* FeCo2 (space group I4/mmm): DFT (r2SCAN) energy of formation 0.00 eV/atom
* cesium potassium indium oxide (CsK2InO3) (space group C2/m, No. 12): r2SCAN shifted to the HSE06 gap onset of direct absorption at 1 per μm 3.73 eV, calculated onset above band gap 0.18 eV, onset of direct absorption at 10 per μm 4.30 eV, direct absorption at 589 nm 0.00 per μm, efficiency of an ideal solar cell 0.5 μm thick by direct absorption 0.5 %
* intermetallic V5Cr4Fe (space group P4/mmm, No. 123): DFT (r2SCAN) interband ε2 (3 eV) 31, interband ε2 (5 eV) 9.4
* intermetallic Sc3Hf3FeBi2 (space group P-62m, No. 189): DFT (r2SCAN) volume 22.7 Å³/atom
* La6SbSe3S2 (space group C2/m): r2SCAN+rVV10 states at the Fermi level 0.53 per eV per atom
* CuZrTiSe4 (space group Imma): DFT (r2SCAN) elastic constant (C11) 113 GPa, elastic constant (C12) 49.3 GPa, elastic constant (C13) 57.0 GPa, elastic constant (C22) 123 GPa, elastic constant (C23) 57.3 GPa, elastic constant (C33) 106 GPa
* SrPtPoO6 (space group P312, No. 149): DFT (r2SCAN) electron density of states mass 1.2 m_e, effective density of conduction states at 300 K 3.1e+19 per cm³, distance to the next conduction band 1.99 eV, hole mass 2.8 m_e, hole density of states mass 6.5 m_e, effective density of valence states at 300 K 4.1e+20 per cm³
* hafnium titanium boride (HfTiB3) (space group Cmcm, No. 63): DFT (r2SCAN) states at the Fermi level per eV per atom of its element (Hf 5d) 0.26, states at the Fermi level per eV per atom of its element (Ti 3d) 0.73, states at the Fermi level per eV per atom of its element (B 2p) 0.061